DFT results

Sc2Nb2AuAg (Cm) was studied in PBE, where its mean density of states in a window of roughly ±0.4 eV centred on E$_F$ equals 0.800 states/eV per atom.
Within LAK, TaNbN2 (Pmma) is found to have a mean density of states in a window of roughly ±0.4 eV centred on E$_F$ of 0.147 states/eV per atom.
In experiments on GaSb (F-43m), a = 6.096 Å (zincblende, 298 K) and the density is 5.619 g/cm³ (single crystal, 293 K). Within PBE, zinc-blende GaSb (F-43m) is found to have a unit-cell parameter a of 6.211 Å, a ρ of 5.309 g/cm³, a ⟨d$_{NN}$⟩ of 2.689 Å and an average distance from Sb to its 4 nearest neighbors of 2.689 Å.
Within PBE, a sheet of WSe$_2$ (2L, θ = 180°, Se-over-hollow registry) is found to have a CBM depth below vacuum of 3.50 eV.
Within PBEsol, Ti$_2$Hf$_2$CN (I$\bar{4}$m2) (1/1 SL) is found to have a formation energy per atom of -1.02 eV atom⁻¹.
Co$_2$Al$_2$WTi (P$\bar{4}$m2) (2/2 SL) was studied in EAM (force field), where its B$_0$ equals 148 GPa.
InAlCd$_2$Cu$_2$Mn$_2$ (P4mm) (1/1 SL) was studied in SevenNet-l3i5 (machine-learned potential), where its G$_H$ equals 25.89 GPa, its E$_{VRH}$ equals 70.19 GPa, its elastic tensor component C$_{11}$ equals 103.3 GPa, its elastic tensor component C$_{12}$ equals 68.46 GPa, its elastic tensor component C$_{13}$ equals 71.01 GPa and its elastic tensor component C$_{33}$ equals 101.7 GPa.
Within PET-OMat-S+D3(BJ) (machine-learned potential), a sheet of SbNbC$_2$ (parallel bilayer, Sb-on-Nb stacking) is found to have an adhesion energy between the two layers of 1.072 J m-2.
Within LDA, Cu$_3$NiIr$_4$ (P2) is found to have a mean density of states in a window of roughly ±0.4 eV centred on E$_F$ of 1.124 states/eV per atom.
A sheet of BiSbSeTe$_2$ (2L, θ = 180°, Te atop Se) was studied in PBEsol+D3 (remark: doubtful), where its CBM depth below vacuum equals 4.54 eV.
Within PBEsol, LiCdB2 (P-6m2) (1 + 1 superlattice) is found to have a mean density of states in a window of roughly ±0.4 eV centred on E$_F$ of 0.245 states/eV per atom.
Within MEAM (force field), L10 PdNi (1/1 SL) is found to have a G$_H$ of 66.09 GPa, an E$_{VRH}$ of 177.5 GPa, a ν$_{VRH}$ of 0.343, a speed of sound (longitudinal, polycrystalline) of 5.140 km/s, a polycrystalline shear wave velocity of 2.515 km/s and an elastic-constant Debye temperature T$_D$ of 356.6 K.
PdCo (P$\bar{6}$m2) was studied in PBE+D2, where its formation energy per atom equals 0.11 eV atom⁻¹.
Within LDA, a sheet of GaScS$_3$ (parallel-stacked bilayer, S on top of S) is found to have a calculated band-gap energy of 0.00 eV.
ReMoS$_2$TeSe (Pm) (2/2 SL) was studied in rev-vdW-DF2, where its volume equals 20.3 Å³/atom.
A sheet of NiClBr (parallel bilayer, Cl-on-Ni stacking) was studied in PBEsol+U, where its magnetization M equals 0.67 μ_B/atom.
Within PBEsol, NiCuPt$_2$Co$_2$ (Pmm2) (1/1 SL) is found to have a ρ of 14.22 g/cm³, a ⟨d$_{NN}$⟩ of 2.545 Å, a unit-cell parameter a of 2.641 Å, a cell parameter along the b axis of 3.590 Å, a cell parameter along the c axis of 7.765 Å and an average distance from Ni to its 12 nearest neighbors of 2.579 Å.
CsRbSe (P4/nmm) (1 + 1 superlattice) was studied in PBEsol (remark: doubtful), where its directional harmonic mean hole mass ⟨1/m$_h$*⟩⁻¹ equals 2.109 m_e.
Within PET-OMat-S (machine-learned potential), WMoN$_2$ (P3m1) (4/4 SL) is found to have a volume of 10.2 Å³/atom.
Experimentally, Si0.5Ge0.5 (alloy, amorphous) has an optical gap of 1.45 eV (film, hydrogenated a-Si,Ge:H, about 50 at.% Ge, glow discharge, Tauc plot). zinc-blende SiGe (1/1 SL) was studied in GW (G0W0 from PBE), where its calculated band-gap energy equals 1.04 eV.
Within r2SCAN, BaSrNbTiO6 (P4mm) (1 + 1 superlattice) is found to have a mean density of states in a window of roughly ±0.4 eV centred on E$_F$ of 0.199 states/eV per atom.
Within PBE, Fe$_2$Ru$_2$NbTaSc$_2$ (P4mm) (1/1 SL) (remark: doubtful: it includes the strain energy of another functional's geometry) is found to have a formation energy per atom of -0.36 eV atom⁻¹.
Within MACE-MPA-0 (machine-learned potential), AlBSb$_2$ (P$\bar{4}$m2) is found to have a formation energy per atom of 0.22 eV atom⁻¹.
Within PBE+D3(BJ), a sheet of GaSe (parallel-stacked bilayer, Se on top of Se) is found to have a calculated band-gap energy of 1.67 eV.